Relaxed structures from a DFT study of these cases:
- bis(ethylcyclopentadienyl)ruthenium adsorbed on a full inhibitor layer of butanoic acid (bound by nPrCOOH → C4H7O2* + ½ H2; 5.6 per nm²) on bare TiN(100)
- the reaction Ru(EtCp)2 → C14H17Ru* + H* (by C-H scission, on the surface's metal atoms; Ru(EtCp)2 = bis(ethylcyclopentadienyl)ruthenium) at a full inhibitor layer of butanoic acid (bound by nPrCOOH → C4H7O2* + ½ H2; 5.6 per nm²) on bare TiN(100)
- the reaction [C4H7O2]* + Ru(EtCp)2 → EtCp* + [C4H7O2]Ru(EtCp)* (Ru(EtCp)2 = bis(ethylcyclopentadienyl)ruthenium) at a full inhibitor layer of butanoic acid (bound by nPrCOOH → C4H7O2* + ½ H2; 5.6 per nm²) on bare TiN(100)
- bis(ethylcyclopentadienyl)ruthenium adsorbed on a full inhibitor layer of butanoic acid (bound by nPrCOOH → C4H7O2* + ½ H2; 5.6 per nm²), less one molecule per cell, on bare TiN(100)
- the reaction [C4H7O2]* + Ru(EtCp)2 → EtCp* + [C4H7O2]Ru(EtCp)* (Ru(EtCp)2 = bis(ethylcyclopentadienyl)ruthenium) at a full inhibitor layer of butanoic acid (bound by nPrCOOH → C4H7O2* + ½ H2; 5.6 per nm²), less one molecule per cell, on bare TiN(100)

They can include metastable forms and reference structures, such as a clean host or a free molecule. Learned potentials proposed many of the starting structures, and made any amorphous part.

A slab (C54H88N80O20RuTi80), relaxed in r2SCAN+rVV10 with the first 80 atoms held:
323
Lattice="13.3585 0 0 0 13.3585 0 0 0 32.5" pbc="T T F"
N 0 0 6
N 6.679 0 6
Ti 4.676 0.668 6
Ti 11.355 0.668 6
N 2.672 1.336 6
N 9.351 1.336 6
Ti 0.668 2.004 6
Ti 7.347 2.004 6
N 5.343 2.672 6
N 12.023 2.672 6
Ti 3.34 3.34 6
Ti 10.019 3.34 6
N 1.336 4.008 6
N 8.015 4.008 6
Ti 6.011 4.676 6
Ti 12.691 4.676 6
N 4.008 5.343 6
N 10.687 5.343 6
Ti 2.004 6.011 6
Ti 8.683 6.011 6
N 0 6.679 6
N 6.679 6.679 6
Ti 4.676 7.347 6
Ti 11.355 7.347 6
N 2.672 8.015 6
N 9.351 8.015 6
Ti 0.668 8.683 6
Ti 7.347 8.683 6
N 5.343 9.351 6
N 12.023 9.351 6
Ti 3.34 10.019 6
Ti 10.019 10.019 6
N 1.336 10.687 6
N 8.015 10.687 6
Ti 6.011 11.355 6
Ti 12.691 11.355 6
N 4.008 12.023 6
N 10.687 12.023 6
Ti 2.004 12.691 6
Ti 8.683 12.691 6
Ti 0 0 8.112
Ti 6.679 0 8.112
N 4.676 0.668 8.112
N 11.355 0.668 8.112
Ti 2.672 1.336 8.112
Ti 9.351 1.336 8.112
N 0.668 2.004 8.112
N 7.347 2.004 8.112
Ti 5.343 2.672 8.112
Ti 12.023 2.672 8.112
N 3.34 3.34 8.112
N 10.019 3.34 8.112
Ti 1.336 4.008 8.112
Ti 8.015 4.008 8.112
N 6.011 4.676 8.112
N 12.691 4.676 8.112
Ti 4.008 5.343 8.112
Ti 10.687 5.343 8.112
N 2.004 6.011 8.112
N 8.683 6.011 8.112
Ti 0 6.679 8.112
Ti 6.679 6.679 8.112
N 4.676 7.347 8.112
N 11.355 7.347 8.112
Ti 2.672 8.015 8.112
Ti 9.351 8.015 8.112
N 0.668 8.683 8.112
N 7.347 8.683 8.112
Ti 5.343 9.351 8.112
Ti 12.023 9.351 8.112
N 3.34 10.019 8.112
N 10.019 10.019 8.112
Ti 1.336 10.687 8.112
Ti 8.015 10.687 8.112
N 6.011 11.355 8.112
N 12.691 11.355 8.112
Ti 4.008 12.023 8.112
Ti 10.687 12.023 8.112
N 2.004 12.691 8.112
N 8.683 12.691 8.112
Ti 4.673 0.663 10.219
Ti 11.355 0.67 10.221
N 9.349 1.334 10.248
Ti 0.67 2.009 10.227
Ti 7.34 1.996 10.216
N 12.025 2.677 10.247
Ti 3.34 3.343 10.215
Ti 10.016 3.34 10.215
Ti 6.01 4.671 10.239
Ti 12.697 4.688 10.22
Ti 2.005 6.019 10.23
Ti 8.682 6.006 10.231
Ti 4.685 7.337 10.229
Ti 11.348 7.352 10.229
Ti 0.67 8.688 10.225
Ti 7.351 8.683 10.235
Ti 3.341 10.016 10.211
Ti 10.016 10.02 10.245
Ti 6.013 11.346 10.224
Ti 12.687 11.354 10.229
N 4.005 12.022 10.246
Ti 1.995 12.698 10.217
Ti 8.692 12.684 10.225
N 6.68 13.35 10.25
N 13.355 0.004 10.253
N 2.671 1.338 10.252
N 5.341 2.669 10.252
N 1.337 4.013 10.25
N 8.01 4.002 10.257
N 4.008 5.343 10.262
N 10.688 5.344 10.255
N 0 6.689 10.262
N 6.683 6.674 10.263
N 2.676 8.015 10.253
N 9.348 8.015 10.266
N 5.345 9.345 10.258
N 12.021 9.352 10.259
N 1.336 10.691 10.253
N 8.017 10.686 10.266
N 10.69 12.022 10.264
N 3.337 3.34 12.241
N 10.017 3.336 12.242
N 3.342 10.021 12.242
N 4.681 0.632 12.275
N 11.345 0.702 12.289
Ti 9.347 1.339 12.348
N 7.317 1.98 12.282
Ti 12.026 2.676 12.345
N 12.718 4.699 12.278
N 1.993 6.049 12.299
N 8.697 5.972 12.293
N 4.694 7.316 12.298
N 11.332 7.334 12.287
N 0.698 8.704 12.306
N 7.336 8.703 12.307
N 5.981 11.336 12.293
N 12.707 11.336 12.298
Ti 3.998 12.019 12.348
N 1.99 12.723 12.278
N 8.708 12.703 12.297
Ti 0 0.023 12.366
Ti 2.663 1.344 12.362
N 0.671 2.014 12.355
Ti 5.337 2.659 12.359
Ti 1.334 4.019 12.355
Ti 8.005 3.981 12.372
N 6.008 4.66 12.375
Ti 4.008 5.331 12.379
Ti 10.687 5.327 12.358
Ti 0.01 6.711 12.381
Ti 6.687 6.66 12.377
Ti 2.682 8.027 12.364
Ti 9.34 8.019 12.386
Ti 5.341 9.348 12.368
Ti 12.028 9.355 12.371
N 10.015 10.022 12.375
Ti 1.341 10.695 12.36
Ti 8.019 10.698 12.388
Ti 10.701 12.034 12.385
Ti 6.673 13.342 12.355
O 3.017 1.445 14.367
O 9.182 1.631 14.357
O 5.048 2.406 14.367
O 11.932 3.007 14.356
O 8.182 3.641 14.401
O 1.602 4.224 14.365
O 10.915 5.011 14.386
O 3.636 5.179 14.418
O 7.059 6.747 14.402
O 13.126 7.015 14.43
O 9.071 7.748 14.398
O 3.026 8.135 14.38
O 12.114 9.018 14.373
O 5.041 9.131 14.409
O 1.666 10.896 14.376
O 7.791 11.027 14.407
O 3.682 11.888 14.368
O 11.063 12.222 14.395
O 6.761 13.027 14.369
O 13.073 13.225 14.378
C 4.102 1.783 14.925
C 11.583 4.077 14.924
C 8.709 2.635 14.96
C 2.559 4.801 14.961
C 8.143 7.087 14.954
C 12.433 7.939 14.953
C 4.103 8.481 14.953
C 2.656 11.429 14.952
C 7.175 11.983 14.957
C 12.1 12.669 14.965
H 4.631 6.966 16.226
H 4.324 0.276 16.333
C 12.035 4.287 16.339
H 7.1 4.947 16.338
H 12.773 5.094 16.268
H 9.323 6.056 16.319
H 11.298 6.8 16.263
C 11.881 7.72 16.339
C 4.277 1.37 16.358
C 2.347 5.108 16.42
C 8.395 6.638 16.371
C 4.28 7.995 16.367
H 5.94 11.237 16.44
C 6.842 11.858 16.416
H 9.924 0.831 16.532
H 6.383 1.523 16.516
C 8.833 2.663 16.464
H 0.174 2.763 16.488
H 2.193 6.192 16.454
H 12.197 10.385 16.487
H 10.611 11.071 16.512
C 2.623 11.528 16.454
C 12.187 12.516 16.462
H 11.181 8.526 16.56
H 9.635 3.378 16.682
H 1.416 4.637 16.73
H 2.077 9.47 16.673
H 2.209 12.516 16.695
H 3.296 7.912 16.831
H 6.235 8.757 16.816
H 3.656 11.54 16.815
H 13.23 12.642 16.762
H 6.554 12.841 16.79
H 3.353 1.609 16.895
H 5.564 3.012 16.875
H 7.928 3.11 16.874
H 11.205 4.705 16.919
H 0.762 10.574 16.892
C 11.61 11.189 16.933
H 11.633 13.347 16.914
H 8.263 0.677 17.013
C 5.513 1.932 17.032
H 11.944 2.236 16.972
C 12.638 3.08 17.032
H 4.423 5.105 16.994
C 7.287 5.807 16.986
H 6.364 6.385 16.979
H 8.632 7.522 16.975
H 8.112 10.211 16.963
C 9.138 1.323 17.107
H 0.312 6.843 17.146
C 1.815 10.428 17.126
H 8.862 11.782 17.118
C 5.235 8.765 17.259
H 4.923 9.812 17.295
C 7.928 11.24 17.284
H 3.567 3.629 17.365
C 3.473 4.715 17.365
C 12.922 7.58 17.445
H 0.094 8.528 17.564
H 8.548 4.804 18.447
C 7.616 5.376 18.408
C 11.589 11.066 18.446
C 5.548 1.606 18.517
C 12.951 3.415 18.482
H 0.219 4.309 18.549
C 9.53 1.453 18.572
C 2.029 10.398 18.631
H 5.485 0.526 18.686
H 10.449 2.034 18.686
H 11.763 6.221 18.678
H 5.47 7.14 18.691
C 5.255 8.21 18.679
H 2.171 1.242 18.844
H 6.826 4.748 18.829
C 3.206 5.189 18.787
H 3.03 6.267 18.82
C 12.291 7.173 18.77
H 11.154 10.115 18.762
C 7.561 11.306 18.76
H 3.089 10.292 18.878
H 6.584 10.852 18.947
H 12.597 11.13 18.865
H 10.995 11.865 18.9
H 9.697 0.475 19.03
H 6.466 1.964 18.988
H 4.704 2.067 19.04
H 0.109 2.612 19.006
H 12.034 3.634 19.039
H 7.738 6.242 19.065
H 11.567 7.919 19.107
H 1.495 9.565 19.096
H 1.682 11.32 19.098
H 7.506 12.345 19.098
H 8.754 1.96 19.152
H 2.326 4.693 19.203
H 4.286 8.349 19.164
H 6.009 8.706 19.293
H 4.052 4.97 19.444
H 8.297 10.791 19.382
H 13.023 0.468 19.501
H 13.044 7.062 19.554
C 1.897 0.616 19.68
C 0.571 0.213 20.032
C 2.794 0.03 20.623
H 3.868 0.136 20.628
H 11.513 1.753 21.086
H 0.164 3.946 21.115
C 0.637 12.738 21.193
H 12.656 11.1 21.299
H 11.17 3.45 21.414
H 2.827 3.932 21.496
C 2.02 12.63 21.553
Ru 1.429 1.364 21.676
H 11.937 12.649 21.679
C 11.138 2.446 21.842
C 12.836 12.042 21.832
C 0.687 3.407 21.89
H 10.093 2.207 22.044
C 2.101 3.401 22.09
H 2.415 12.065 22.384
C 0.08 2.585 22.895
C 11.976 2.357 23.112
C 2.381 2.576 23.219
C 13.022 11.749 23.315
H 0.499 11.068 23.483
H 11.841 1.376 23.578
H 3.357 2.372 23.631
C 1.138 2.076 23.713
H 12.129 11.283 23.734
H 11.609 3.091 23.84
H 13.226 12.668 23.867
H 1.011 1.431 24.57

A slab (C50H81N80O18RuTi80), relaxed in r2SCAN+rVV10 with the first 80 atoms held:
310
Lattice="13.3585 0 0 0 13.3585 0 0 0 32.5" pbc="T T F"
N 0 0 6
N 6.679 0 6
Ti 4.676 0.668 6
Ti 11.355 0.668 6
N 2.672 1.336 6
N 9.351 1.336 6
Ti 0.668 2.004 6
Ti 7.347 2.004 6
N 5.343 2.672 6
N 12.023 2.672 6
Ti 3.34 3.34 6
Ti 10.019 3.34 6
N 1.336 4.008 6
N 8.015 4.008 6
Ti 6.011 4.676 6
Ti 12.691 4.676 6
N 4.008 5.343 6
N 10.687 5.343 6
Ti 2.004 6.011 6
Ti 8.683 6.011 6
N 0 6.679 6
N 6.679 6.679 6
Ti 4.676 7.347 6
Ti 11.355 7.347 6
N 2.672 8.015 6
N 9.351 8.015 6
Ti 0.668 8.683 6
Ti 7.347 8.683 6
N 5.343 9.351 6
N 12.023 9.351 6
Ti 3.34 10.019 6
Ti 10.019 10.019 6
N 1.336 10.687 6
N 8.015 10.687 6
Ti 6.011 11.355 6
Ti 12.691 11.355 6
N 4.008 12.023 6
N 10.687 12.023 6
Ti 2.004 12.691 6
Ti 8.683 12.691 6
Ti 0 0 8.112
Ti 6.679 0 8.112
N 4.676 0.668 8.112
N 11.355 0.668 8.112
Ti 2.672 1.336 8.112
Ti 9.351 1.336 8.112
N 0.668 2.004 8.112
N 7.347 2.004 8.112
Ti 5.343 2.672 8.112
Ti 12.023 2.672 8.112
N 3.34 3.34 8.112
N 10.019 3.34 8.112
Ti 1.336 4.008 8.112
Ti 8.015 4.008 8.112
N 6.011 4.676 8.112
N 12.691 4.676 8.112
Ti 4.008 5.343 8.112
Ti 10.687 5.343 8.112
N 2.004 6.011 8.112
N 8.683 6.011 8.112
Ti 0 6.679 8.112
Ti 6.679 6.679 8.112
N 4.676 7.347 8.112
N 11.355 7.347 8.112
Ti 2.672 8.015 8.112
Ti 9.351 8.015 8.112
N 0.668 8.683 8.112
N 7.347 8.683 8.112
Ti 5.343 9.351 8.112
Ti 12.023 9.351 8.112
N 3.34 10.019 8.112
N 10.019 10.019 8.112
Ti 1.336 10.687 8.112
Ti 8.015 10.687 8.112
N 6.011 11.355 8.112
N 12.691 11.355 8.112
Ti 4.008 12.023 8.112
Ti 10.687 12.023 8.112
N 2.004 12.691 8.112
N 8.683 12.691 8.112
Ti 4.684 0.684 10.216
Ti 11.364 0.674 10.234
Ti 0.668 2.007 10.238
Ti 7.341 1.996 10.223
Ti 3.333 3.334 10.224
Ti 10.017 3.338 10.221
Ti 6.009 4.67 10.239
Ti 12.7 4.686 10.229
Ti 2.009 6.024 10.233
Ti 8.683 6.007 10.23
Ti 4.687 7.337 10.226
Ti 11.347 7.35 10.226
Ti 0.659 8.669 10.218
Ti 7.343 8.68 10.231
N 5.347 9.346 10.248
Ti 3.352 9.991 10.201
Ti 10.012 10.017 10.238
N 1.334 10.691 10.228
Ti 6.034 11.346 10.213
Ti 12.666 11.36 10.217
N 4.004 12.023 10.226
Ti 1.981 12.724 10.222
Ti 8.693 12.695 10.227
N 13.352 0.004 10.263
N 2.671 1.34 10.258
N 9.351 1.337 10.258
N 5.342 2.675 10.254
N 12.027 2.678 10.258
N 1.338 4.013 10.261
N 8.011 4.003 10.257
N 4.008 5.34 10.26
N 10.689 5.342 10.258
N -0.001 6.682 10.259
N 6.683 6.673 10.266
N 2.676 8.012 10.252
N 9.347 8.014 10.262
N 12.018 9.352 10.255
N 8.022 10.686 10.257
N 10.683 12.026 10.257
N 6.682 13.353 10.257
N 10.02 3.339 12.25
Ti 1.336 10.693 12.199
Ti 3.997 12.023 12.194
N 4.683 0.626 12.283
N 11.346 0.702 12.308
N 7.316 1.978 12.295
N 3.335 3.337 12.255
N 12.721 4.699 12.284
N 8.698 5.977 12.294
N 1.995 6.054 12.302
N 4.691 7.328 12.306
N 11.334 7.34 12.291
N 0.695 8.709 12.295
N 7.333 8.703 12.301
Ti 5.337 9.347 12.35
N 3.325 10.05 12.279
N 5.977 11.341 12.276
N 12.706 11.331 12.288
N 8.699 12.707 12.307
Ti 0 0.001 12.392
Ti 2.663 1.327 12.377
Ti 9.343 1.347 12.369
N 0.673 2.008 12.368
Ti 5.331 2.649 12.365
Ti 12.03 2.673 12.365
Ti 1.345 4.025 12.375
Ti 7.999 3.994 12.37
N 6.009 4.665 12.371
Ti 4.015 5.339 12.371
Ti 10.689 5.328 12.367
Ti 0.008 6.72 12.373
Ti 6.687 6.674 12.387
Ti 2.69 8.029 12.361
Ti 9.344 8.02 12.381
Ti 12.018 9.354 12.364
N 10.016 10.02 12.365
Ti 8.017 10.693 12.369
Ti 10.693 12.031 12.367
N 2.006 12.681 12.365
Ti 6.68 13.333 12.373
O 3.03 1.414 14.391
O 9.176 1.685 14.391
O 5.026 2.448 14.377
O 11.959 3.023 14.388
O 8.173 3.696 14.387
O 1.624 4.268 14.401
O 10.931 5.022 14.386
O 3.651 5.236 14.385
O 7.067 6.801 14.402
O 13.15 7.044 14.421
O 9.084 7.791 14.391
O 2.968 8.294 14.409
O 12.168 9.068 14.387
O 4.985 9.3 14.381
O 7.79 10.974 14.378
O 11.006 12.182 14.37
O 6.707 12.944 14.42
O 13.051 13.115 14.415
C 11.622 4.11 14.934
C 3.905 8.954 14.946
C 4.058 1.885 14.96
C 8.717 2.712 14.967
C 2.583 4.884 14.956
C 8.137 7.171 14.962
C 12.565 8.02 14.977
C 7.145 11.885 14.966
C 12.039 12.591 14.969
H 3.495 11.5 15.496
H 1.967 10.643 15.62
C 2.909 10.838 16.147
H 12.935 5.109 16.152
C 12.121 4.394 16.322
C 3.664 9.511 16.321
C 2.405 5.254 16.406
H 1.657 6.061 16.401
H 9.194 6.108 16.398
C 8.35 6.811 16.41
H 6.831 9.542 16.421
C 6.846 11.682 16.432
C 4.117 1.764 16.461
C 8.862 2.813 16.466
H 6.791 5.361 16.483
H 4.112 6.528 16.531
C 12.357 7.968 16.468
H 10.908 10.639 16.467
C 12.072 12.429 16.466
H 6.227 1.488 16.576
H 0.155 2.796 16.649
H 9.637 3.569 16.645
H 5.763 11.81 16.554
H 3.812 0.746 16.723
H 10.086 1.075 16.664
H 11.401 8.442 16.703
H 13.047 12.005 16.731
H 5.717 3.144 16.782
H 12.315 6.928 16.783
H 1.089 8.333 16.784
H 4.617 9.685 16.822
H 8.384 10.238 16.803
H 9.98 12.079 16.772
H 12.076 0.078 16.898
H 3.327 2.413 16.862
H 7.941 3.247 16.862
H 1.931 4.412 16.919
H 11.344 4.947 16.86
H 8.713 7.703 16.932
H 3.068 8.818 16.918
H 8.402 0.803 17.007
H 0.082 9.75 17.011
C 7.312 10.346 16.989
C 10.927 11.588 17.01
H 7.296 12.513 16.985
C 5.468 2.115 17.054
C 12.636 3.226 17.142
H 4.408 4.908 17.092
C 3.669 5.714 17.109
C 7.145 6.195 17.094
H 6.327 6.923 17.107
C 9.218 1.513 17.161
H 11.885 2.43 17.166
C 0.138 8.674 17.206
H 2.092 12.465 17.32
C 2.633 11.53 17.469
H 3.562 11.765 17.998
H 2.031 10.901 18.131
H 0.346 4.491 18.547
H 8.285 5.02 18.52
C 7.456 5.734 18.511
C 3.402 6.152 18.542
C 7.014 10.214 18.476
C 11.045 11.351 18.507
C 9.481 1.693 18.65
C 5.494 1.933 18.563
C 12.957 3.692 18.558
H 2.675 6.968 18.575
C 0.1 8.395 18.701
H 5.944 10.308 18.682
H 5.321 0.887 18.831
H 10.373 2.301 18.827
H 11.989 10.858 18.751
H 13.081 0.569 18.938
H 2.144 1.764 18.91
H 0.246 7.33 18.9
H 7.34 9.246 18.865
H 10.23 10.724 18.879
H 6.455 2.232 18.986
H 12.063 4.103 19.038
H 6.594 5.245 18.971
H 4.315 6.501 19.029
H 9.633 0.732 19.145
H 8.645 2.19 19.148
H 4.718 2.532 19.05
H 2.998 5.331 19.141
H 12.495 8.678 19.132
H 7.524 10.993 19.051
H 11.021 12.292 19.063
H 13.333 2.89 19.194
H 7.743 6.573 19.151
H 0.88 8.945 19.234
C 0.591 0.26 19.502
C 1.871 0.894 19.488
C 2.732 0.164 20.364
C 0.667 12.499 20.386
H 3.764 0.399 20.569
H 13.225 11.811 20.614
C 1.992 12.433 20.926
H 11.3 0.077 21.116
H 2.886 10.533 21.207
Ru 1.057 0.964 21.505
H 12.273 2.947 21.561
H 10.375 1.47 21.671
H 1.434 3.845 21.841
C 2.513 11.359 21.828
C 10.734 0.48 21.958
H 9.86 13.207 22.127
C 13.033 2.505 22.187
H 4.498 12.157 22.212
C 1.012 2.982 22.332
H 1.678 10.952 22.405
C 3.62 11.82 22.767
C 12.872 1.338 23.003
C 11.618 0.545 23.199
C 1.69 2.117 23.244
H 3.937 11.01 23.424
H 3.275 12.654 23.381
H 11.892 12.893 23.514
H 2.715 2.215 23.567
C 0.767 1.107 23.657
H 11.048 0.981 24.029
H 0.969 0.305 24.352

A slab (C50H81N80O18RuTi80), relaxed in r2SCAN+rVV10 with the first 80 atoms held:
310
Lattice="13.3585 0 0 0 13.3585 0 0 0 32.5" pbc="T T F"
N 0 0 6
N 6.679 0 6
Ti 4.676 0.668 6
Ti 11.355 0.668 6
N 2.672 1.336 6
N 9.351 1.336 6
Ti 0.668 2.004 6
Ti 7.347 2.004 6
N 5.343 2.672 6
N 12.023 2.672 6
Ti 3.34 3.34 6
Ti 10.019 3.34 6
N 1.336 4.008 6
N 8.015 4.008 6
Ti 6.011 4.676 6
Ti 12.691 4.676 6
N 4.008 5.343 6
N 10.687 5.343 6
Ti 2.004 6.011 6
Ti 8.683 6.011 6
N 0 6.679 6
N 6.679 6.679 6
Ti 4.676 7.347 6
Ti 11.355 7.347 6
N 2.672 8.015 6
N 9.351 8.015 6
Ti 0.668 8.683 6
Ti 7.347 8.683 6
N 5.343 9.351 6
N 12.023 9.351 6
Ti 3.34 10.019 6
Ti 10.019 10.019 6
N 1.336 10.687 6
N 8.015 10.687 6
Ti 6.011 11.355 6
Ti 12.691 11.355 6
N 4.008 12.023 6
N 10.687 12.023 6
Ti 2.004 12.691 6
Ti 8.683 12.691 6
Ti 0 0 8.112
Ti 6.679 0 8.112
N 4.676 0.668 8.112
N 11.355 0.668 8.112
Ti 2.672 1.336 8.112
Ti 9.351 1.336 8.112
N 0.668 2.004 8.112
N 7.347 2.004 8.112
Ti 5.343 2.672 8.112
Ti 12.023 2.672 8.112
N 3.34 3.34 8.112
N 10.019 3.34 8.112
Ti 1.336 4.008 8.112
Ti 8.015 4.008 8.112
N 6.011 4.676 8.112
N 12.691 4.676 8.112
Ti 4.008 5.343 8.112
Ti 10.687 5.343 8.112
N 2.004 6.011 8.112
N 8.683 6.011 8.112
Ti 0 6.679 8.112
Ti 6.679 6.679 8.112
N 4.676 7.347 8.112
N 11.355 7.347 8.112
Ti 2.672 8.015 8.112
Ti 9.351 8.015 8.112
N 0.668 8.683 8.112
N 7.347 8.683 8.112
Ti 5.343 9.351 8.112
Ti 12.023 9.351 8.112
N 3.34 10.019 8.112
N 10.019 10.019 8.112
Ti 1.336 10.687 8.112
Ti 8.015 10.687 8.112
N 6.011 11.355 8.112
N 12.691 11.355 8.112
Ti 4.008 12.023 8.112
Ti 10.687 12.023 8.112
N 2.004 12.691 8.112
N 8.683 12.691 8.112
Ti 4.683 0.681 10.221
Ti 11.363 0.674 10.231
Ti 0.67 2.006 10.237
Ti 7.34 1.994 10.224
Ti 3.335 3.334 10.224
Ti 10.017 3.339 10.22
Ti 6.011 4.67 10.239
Ti 12.699 4.686 10.226
Ti 2.009 6.023 10.23
Ti 8.684 6.006 10.232
Ti 4.688 7.339 10.225
Ti 11.347 7.348 10.226
N 2.676 8.013 10.249
Ti 0.659 8.669 10.216
Ti 7.342 8.68 10.231
Ti 3.353 9.996 10.203
Ti 10.013 10.015 10.236
N 1.334 10.691 10.227
Ti 6.029 11.347 10.218
Ti 12.667 11.36 10.217
N 4.004 12.024 10.227
Ti 1.983 12.725 10.225
Ti 8.691 12.694 10.226
N 13.352 0.004 10.264
N 2.672 1.341 10.26
N 9.35 1.337 10.258
N 5.343 2.674 10.253
N 12.027 2.678 10.255
N 1.338 4.013 10.261
N 8.011 4.003 10.258
N 4.009 5.341 10.26
N 10.69 5.342 10.261
N 6.684 6.673 10.266
N 13.357 6.682 10.257
N 9.347 8.013 10.263
N 5.347 9.346 10.252
N 12.018 9.351 10.256
N 8.02 10.685 10.254
N 10.682 12.025 10.255
N 6.681 13.351 10.262
N 10.02 3.34 12.249
Ti 1.333 10.692 12.197
Ti 3.992 12.027 12.205
N 4.682 0.629 12.294
N 11.346 0.701 12.304
N 7.317 1.977 12.296
N 3.338 3.341 12.251
N 12.721 4.699 12.281
N 8.699 5.976 12.295
N 1.995 6.054 12.296
N 4.692 7.329 12.306
N 11.335 7.338 12.292
N 0.694 8.709 12.291
N 7.333 8.702 12.302
N 3.322 10.048 12.275
N 5.977 11.34 12.282
N 12.706 11.33 12.288
N 8.699 12.706 12.304
Ti -0.001 0.001 12.394
Ti 2.666 1.335 12.381
Ti 9.341 1.347 12.368
N 0.673 2.009 12.367
Ti 5.337 2.646 12.362
Ti 12.03 2.671 12.358
Ti 1.343 4.027 12.372
Ti 8.002 3.996 12.37
N 6.01 4.667 12.366
Ti 4.016 5.338 12.369
Ti 10.695 5.326 12.373
Ti 0.009 6.719 12.372
Ti 6.687 6.677 12.387
Ti 2.688 8.027 12.355
Ti 9.345 8.016 12.381
Ti 5.332 9.347 12.357
Ti 12.019 9.353 12.367
N 10.017 10.017 12.359
Ti 8.018 10.687 12.363
Ti 10.692 12.031 12.363
N 2.001 12.686 12.363
Ti 6.681 13.328 12.385
O 3.017 1.503 14.4
O 9.175 1.683 14.388
O 5.038 2.483 14.374
O 11.953 3.006 14.362
O 8.174 3.695 14.385
O 1.613 4.292 14.4
O 10.957 5.018 14.414
O 3.646 5.247 14.383
O 7.067 6.798 14.403
O 13.151 7.035 14.415
O 9.086 7.783 14.392
O 2.952 8.277 14.391
O 12.165 9.056 14.393
O 4.955 9.305 14.405
O 7.823 10.955 14.358
O 10.999 12.178 14.36
O 6.734 12.918 14.446
O 13.046 13.102 14.428
H 3.676 11.599 14.628
C 11.63 4.081 14.94
C 2.564 4.925 14.949
C 3.869 8.951 14.949
C 4.034 2.002 14.967
C 8.709 2.706 14.965
C 8.139 7.164 14.963
C 12.539 7.993 14.973
C 7.189 11.858 14.972
C 12.032 12.569 14.971
H 2.383 12.606 15.309
H 1.697 10.256 15.595
C 3.141 11.862 15.551
H 12.953 4.991 16.239
C 2.545 10.618 16.187
H 3.882 12.325 16.204
C 12.134 4.271 16.346
H 1.644 6.189 16.316
C 3.559 9.47 16.329
H 6.78 9.491 16.291
H 0.122 2.612 16.443
C 2.364 5.361 16.377
H 9.155 6.043 16.384
C 8.353 6.794 16.407
C 12.251 7.884 16.447
H 10.929 10.547 16.41
C 6.954 11.619 16.445
C 4.023 2.043 16.474
C 8.836 2.795 16.465
H 6.723 5.425 16.524
H 4.098 6.6 16.509
C 12.054 12.359 16.464
H 5.756 3.278 16.626
H 11.277 8.34 16.641
H 5.902 11.844 16.649
H 9.943 0.978 16.688
H 9.657 3.495 16.659
H 12.196 6.83 16.709
H 8.384 10.047 16.693
H 13.028 11.93 16.722
H 9.959 11.965 16.669
H 3.639 1.084 16.826
H 6.074 1.577 16.847
H 3.264 2.78 16.764
H 7.939 3.287 16.848
H 4.473 9.821 16.812
H 1.851 4.557 16.913
H 11.363 4.774 16.94
H 8.775 7.663 16.923
H 0.956 8.262 16.924
H 3.127 8.664 16.925
C 7.325 10.216 16.904
H 12.047 13.351 16.933
H 8.234 0.821 16.986
H 11.863 2.24 16.981
C 12.641 3.008 17.023
C 10.903 11.494 16.957
H 7.526 12.368 17.004
C 5.366 2.374 17.099
H 4.352 4.988 17.098
C 3.627 5.806 17.092
C 7.127 6.25 17.116
H 6.347 7.018 17.127
H 13.269 9.649 17.147
C 9.093 1.473 17.163
H 2.15 10.869 17.176
C 13.33 8.567 17.291
H 1.665 0.75 17.779
C 7.032 9.999 18.381
C 13.043 3.262 18.469
H 0.463 4.028 18.539
H 8.206 5.019 18.542
C 7.437 5.797 18.536
C 3.348 6.268 18.514
H 2.626 7.09 18.533
C 10.933 11.249 18.458
C 1.758 13.356 18.548
C 5.272 2.554 18.607
H 5.965 10.111 18.596
H 3.958 12.934 18.608
C 9.329 1.644 18.656
H 7.327 8.999 18.703
H 10.237 2.223 18.847
C 13.199 8.218 18.767
H 10.127 10.575 18.762
H 11.879 10.803 18.774
H 0.072 2.359 18.946
H 4.62 3.396 18.858
H 13.343 7.146 18.927
H 6.251 2.756 19.047
H 6.551 5.391 19.028
H 4.258 6.612 19.01
H 7.565 10.723 19.005
H 10.81 12.181 19.018
C 2.967 12.731 18.986
H 4.855 1.669 19.095
H 8.498 2.173 19.131
H 12.192 3.618 19.059
H 2.925 5.46 19.119
H 7.809 6.624 19.147
H 12.207 8.478 19.146
H 9.436 0.681 19.159
H 12.998 13.056 19.201
C 0.68 12.79 19.294
H 0.58 8.752 19.368
H 3.776 9.977 20.002
C 2.646 11.77 20
C 1.224 11.811 20.182
H 5.428 11.897 20.172
H 2.635 3.246 20.33
Ru 2.05 0.407 20.669
C 3.599 10.831 20.67
H 0.666 11.202 20.879
C 4.934 11.466 21.044
C 2.444 2.507 21.093
H 0.221 2.589 21.319
H 5.612 10.727 21.474
H 4.49 1.736 21.581
C 1.163 2.156 21.618
H 3.119 10.422 21.564
C 3.425 1.705 21.753
H 4.781 12.269 21.767
H 12.381 13.117 21.852
H 11.886 1.338 22.456
C 1.338 1.129 22.601
C 2.743 0.86 22.681
C 12.283 0.366 22.753
H 3.201 0.138 23.342
C 0.273 0.506 23.45
H 11.551 13.256 23.412
H 0.623 12.884 23.783
H 0.151 1.111 24.357
